Calculated properties

When CuPSe3 [P42/mnm, No. 136] is calculated with r2SCAN, the electron eff. mass (ab plane) is 1.7 m0 and the c-axis electron effective mass is 7.1 m0. We ran r2SCAN+rVV10 on OPaRbSe2 [P21/m, No. 11] and found that its electron effective mass along b is 23 m0 and its electron effective mass in a direction tilted 3 degrees from the c axis is 24 m0.